DFT results

Formula	Space group	Theory	As-site bond length averaged over the 6 nearest neighbours [Å]
As2STeSe	P2/m, #10	r2SCAN+rVV10	2.706
Na2YAsO4	P2/m, #10	r2SCAN	2.225